We ran DFT (r2SCAN) on the (100) surface of InTaO4 (Cmmm) (16.9 Å film) and found that its ionization energy is 7.01 eV. When the (010) surface of CuGaSTe (Cc) (12.0 Å film) is calculated with DFT (r2SCAN), the ionization energy is 5.19 eV. We ran DFT-PBEsol on the (100) facet of KBH4 (P4_2/nmc) (4.6 Å thick layer) and found that its ionization energy is 6.61 eV. We ran TASK on the (110) facet of RaPo (Fm-3m) (12.9 Å thick layer) and found that its ionization energy is 3.67 eV. We ran DFT (r2SCAN) on the (010) surface of Ti2HgBr4 (C2/m) (6.9 Å film) and found that its ionization energy is 4.55 eV. When a two-dimensional crystal of CoTeI (P2_1/m) (number of layers: 2) is calculated with TASK, the ionization energy is 4.91 eV. We ran DFT (LDA) on the (100) facet of MgCs2Cl4 (I4/mmm) (7.6 Å thick layer) and found that its ionization energy is 5.66 eV. When the (001) facet of SnCaF6 (Fm-3m) (12.7 Å thick layer) is calculated with DFT-PBEsol, the ionization energy is 9.23 eV. We ran DFT (LDA) on the (11-20) surface of CaMgCu2P2 (P-3m1) (3.9 Å film) and found that its ionization energy is 4.33 eV. When a (100) film of BeZn2Te3 (about 8 Å thick ({110} on the underlying cubic axes)) is calculated with DFT-PBEsol, the ionization energy is 5.23 eV. We ran DFT (r2SCAN) on a two-dimensional crystal of SnAt2 (P6_3mc) (1 ML) and found that its ionization energy is 5.55 eV. When the (001) facet of HgTl2Br4 (C2/m) (7.7 Å thick layer) is calculated with hybrid DFT (HSE06), the ionization energy is 6.38 eV. When the (11-20) facet of ZnHg2Se3 (P3m1) (4.2 Å thick layer) is calculated with DFT-PBEsol, the ionization energy is 5.50 eV. When the (010) facet of Al2GaSb3 (Cc) (13.0 Å thick layer) is calculated with DFT-PBEsol, the ionization energy is 4.74 eV. We ran AM05 on the (001) facet of GeTe2 (C2/c) (17.2 Å thick layer) and found that its ionization energy is 5.16 eV. We ran HSEsol on the (11-20) surface of SnGeSeTe (R3m) (6.3 Å film) and found that its ionization energy is 5.13 eV. When the (100) facet of NaRbS (P4/nmm) (7.0 Å thick layer) is calculated with hybrid DFT (HSE06), the ionization energy is 4.19 eV. When a sheet of ScTeI (Pmmn) (3 layers) is calculated with r²SCAN+rVV10, the ionization energy is 5.45 eV. When a two-dimensional crystal of Mo3W2S2Se8 (Cm) (number of layers: 2) is calculated with r²SCAN+D3(BJ)-ATM, the ionization energy is 5.33 eV. We ran hybrid DFT (HSE06) on the (11-20) facet of Al2NP (R3m) (5.2 Å thick layer) and found that its ionization energy is 5.73 eV. We ran HISS+SOC on the (11-20) surface of Na2SrO2 (P-3m1) (7.5 Å film) and found that its ionization energy is 4.75 eV. Experimentally, Te (P3121) has an ionisation energy of 4.9 eV (photoemission threshold). We ran MVS on the (111) facet of Te (Pm-3m) (10.9 Å thick layer) and found that its ionization energy is 5.69 eV. We ran hybrid DFT (HSE06) on the (11-20) facet of TlMgCsCl6 (P312) (9.9 Å thick layer) and found that its ionization energy is 7.92 eV. We ran DFT (LDA) on a neutral P-on-Ag antisite in a sheet of Ag2CdP2S6 (33-atom cell) (remark: doubtful) and found that its ionization energy is 5.38 eV.